Within r2SCAN+rVV10, P42/nmc HfO2 containing 6.25 cation% Gd, 3.12 cation% Ti and compensating vacancies on 1.56% of O sites (0 GPa, Hf29Gd2TiO63 quasirandom supercell, single configuration) is found to have a Q_Bader(Gd), mean of 2.22 e, a Q_Bader(Hf), mean of 2.73 e, a Q_Bader(Ti), mean of 2.32 e and a Q_Bader(O), mean of -1.37 e.
the P21/c monoclinic phase of Hf0.5Zr0.5O2 with Gd dopants at 12.5% of cation sites and charge-neutralizing O vacancies at 3.12% of sites (0 GPa, Hf14Zr14Gd4O62 quasirandom supercell, single configuration) was studied in r2SCAN+rVV10, where its Q_Bader(Gd), mean equals 2.20 e, its Q_Bader(Hf), mean equals 2.71 e, its Q_Bader(Zr), mean equals 2.67 e and its Q_Bader(O), mean equals -1.36 e.
Hf0.5Zr0.5O2 in the tetragonal P42/nmc structure with Gd replacing 6.25% of the cations, charge-balanced by vacancies on 1.56% of the O sites (Hf15Zr15Gd2O63 SQS supercell, one configuration, matched to the polar phase's (001) plane at -3% biaxial strain, own lowest-energy orientation) was studied in r2SCAN+rVV10, where its Q_Bader(Gd), mean equals 2.21 e, its Q_Bader(Hf), mean equals 2.72 e, its Q_Bader(Zr), mean equals 2.70 e and its Q_Bader(O), mean equals -1.36 e.
HfO2 in the polar orthorhombic Pca2_1 structure with Gd replacing 6.25% and Sc replacing 6.25% of the cations, charge-balanced by vacancies on 3.12% of the O sites (0 GPa, Hf28Gd2Sc2O62 quasirandom supercell, single configuration) was studied in r2SCAN+rVV10, where its Q_Bader(Gd), mean equals 2.20 e, its Q_Bader(Hf), mean equals 2.72 e, its Q_Bader(Sc), mean equals 2.12 e and its Q_Bader(O), mean equals -1.37 e.
the P21/c monoclinic phase of HfO2 with Gd dopants at 6.25% of cation sites and charge-neutralizing O vacancies at 1.56% of sites (Hf30Gd2O63 SQS supercell, one configuration, matched to the polar phase's (111) plane at +2% biaxial strain, own lowest-energy orientation) was studied in r2SCAN+rVV10, where its Q_Bader(Gd), mean equals 2.20 e, its Q_Bader(Hf), mean equals 2.71 e and its Q_Bader(O), mean equals -1.36 e.
Within r2SCAN+rVV10, HfO2 in the polar orthorhombic Pca2_1 structure with Gd replacing 12.5% and Ti replacing 6.25% of the cations, charge-balanced by vacancies on 3.12% of the O sites (0 GPa, Hf26Gd4Ti2O62 quasirandom supercell, single configuration) (remark: the polar phase is strongly distorted) is found to have a Q_Bader(Gd), mean of 2.21 e, a Q_Bader(Hf), mean of 2.72 e, a Q_Bader(Ti), mean of 2.33 e and a Q_Bader(O), mean of -1.36 e.
Within r2SCAN+rVV10, ZrO2 in the tetragonal P42/nmc structure with Gd replacing 6.25% of the cations, charge-balanced by vacancies on 1.56% of the O sites (Zr30Gd2O63 SQS supercell, one configuration, matched to the polar phase's (111) plane at -3% biaxial strain, own lowest-energy orientation) (remark: the tetragonal cell is distorted, and is tetragonal only on average) is found to have a Q_Bader(Gd), mean of 2.22 e, a Q_Bader(Zr), mean of 2.68 e and a Q_Bader(O), mean of -1.35 e.
antipolar orthorhombic (Pbca) HfO2 with Gd on 6.25% of the cation sites and Ta on 6.25% of the cation sites (stress-free, one quasi-random Hf28Gd2Ta2O64 cell) was studied in r2SCAN+rVV10, where its Q_Bader(Gd), mean equals 2.21 e, its Q_Bader(Hf), mean equals 2.73 e, its Q_Bader(Ta), mean equals 3.04 e and its Q_Bader(O), mean equals -1.36 e.